crystal & space group & system & functional & remark & result \\
\hline
amorphous-phase InGaZnO4 & - & Ga atom (bonded to 4 O; 3.97 Å from the defect) at interstitial H (charge +1; as a hydroxyl; nearest metals Zn at 2.2 Å, Zn at 2.4 Å, Zn at 2.7 Å, In at 2.7 Å and In at 2.9 Å) & r²SCAN & not checked against measurements; a learned potential made the glass; without the cell's charged background, about 0.2 eV higher per unit of positive charge; with the core hole its sign may differ & Ga 1s BE shift (initial state only) vs. mean Ga BE of the defect-free film -0.03 eV; Ga 1s binding energy shift in the initial-state approximation, relative to the same atom without the defect 0.04 eV \\
dried amorphous SiO2, with strained, exposed Si and 1.4 free OH per nm² & - & Si atom (in H5Si2; bonded to 2 H and Si, and to O of the surface) of reacted Si2H6 (split into H5Si2 (on O) and H (on Si)), coverage 0.69 per nm² & PBEsol ΔSCF on r2SCAN+rVV10 geometries & its lab check passed, but had no case like this; one small patch, and a learned potential made the glass; the surface is metastable, as it has a lower form; other products may be lower & silicon 2p3/2 ionisation energy referred to the adsorbate-free surface's vacuum level after calibration against a single measured line 106.63 eV; XPS chemical shift of Si 2p3/2 from the substrate component -1.94 eV \\
Ru(0001)-(2×2) with 0.25 ML of O in hcp sites & - & Cl atom (in Cl4Mo; bonded to Mo, and to Ru of the surface; one of 3 alike) of reacted MoCl5 (split into Cl4Mo (on Ru) and Cl (on Ru)), coverage = 0.99/nm2 & r2SCAN+rVV10 & other products may be lower & bond distance R(Cl–Mo) 2.42 Å; bond length between adsorbate Cl and surface Ru 2.43 Å; vertical offset Δz from the highest non-H atom of the pre-adsorption surface 1.2 Å \\
SiCl4 on Si(100)-(2×1) with each dimer atom capped by a single H & - & adsorbed without dissociation, 0.85/nm² & RPA@PBEsol//r2SCAN+rVV10 & not checked against measurements & adsorption energy, defined as E(adsorbate/surface) − E(surface) − E(free adsorbate) -0.25 eV \\
monoclinic HfO2 & P21/c & N on O's site next to interstitial H, in its lowest form at each charge & HSE06 & not checked against measurements & change in defect formation energy at -1.5% volumetric strain under hydrostatic deformation, charge state +2, Fermi level at the VBM 52 meV; change in defect formation energy at +1.5% volumetric strain under hydrostatic deformation, charge state +2, Fermi level at the VBM -73 meV; formation enthalpy change of the defect in charge state +2 with -2% equibiaxial strain in the (001) plane, Fermi energy at the valence-band edge -21 meV; formation enthalpy change of the defect in charge state +2 with +2% equibiaxial strain in the (001) plane, Fermi energy at the valence-band edge -97 meV; ΔEf (q = +2, EF = E_VBM) at -1% strain under uniaxial stress along [100] -26 meV; ΔEf (q = +2, EF = E_VBM) at +1% strain under uniaxial stress along [100] 25 meV \\
Fe adatom on free-standing 1L 1H-MoTe2 with one top-face Te atom exchanged for O & - & TS for passing through the sheet & r2SCAN+rVV10 & - & energy cost of deforming the sheet 3.31 eV \\
Langmuir–Hinshelwood step cyclo[CCHCHCHCHCH](a) + O(a) → cyclo[CCCHCHCHCH](a) + OH(a) over Mo(110) & - & - & RPBE//rev-vdW-DF2 & - & activation energy relative to the separately adsorbed reactants 1.62 eV \\
OH- and NH-terminated β-Si3N4(0001) (6.0 OH/nm², 6.0 NH/nm²) & - & reaction [C4H12NSi]* + Ru(tmm)(CO)3 → [C4H12NSi]Ru(tmm)(CO)2* + CO (Ru(tmm)(CO)3 = tricarbonyl(trimethylenemethane)ruthenium) at a full inhibitor layer of bis(dimethylamino)dimethylsilane (bound by SiMe2(NMe2)2 + H* → SiC4H12N* + C2H7N; 2.0 per nm²), less one molecule per cell,, slab cell with a surface area of 1.50 nm² & HSE06-D3(BJ)//r2SCAN+rVV10 & not checked against measurements; an unconfirmed saddle; the slab has a lower form & apparent barrier (transition state vs. separated reactants) 1.72 eV; activation energy from the adsorbed state 2.52 eV \\
SiO2 on the polar faces of 4H-SiC & - & added C atom (bonded to 1 O at 1.21 Å and 2 Si at 1.91 Å; 2.2 Å into the amorphous SiO2 from the interface at the C face (000-1) of 4H-SiC) at interstitial C (charge 0; 2.2 Å into the amorphous SiO2 from the interface at the C face (000-1) of 4H-SiC) in a stack & HSE06 & one small model of the interface; atoms move off their sites & ground-state IAO charge of C -0.16 e \\
Ag at the Σ27 (115)[1-10] symmetric tilt grain boundary in fcc Cu & - & Cu-site substitution, solute areal density 1.0 nm⁻² & r²SCAN & may depend on the cell's size & shortest Ag-Cu contact 2.58 Å; Q_Bader of solute Ag -0.12 e; Δδn (normal expansion, relative to clean GB) 0.04 Å \\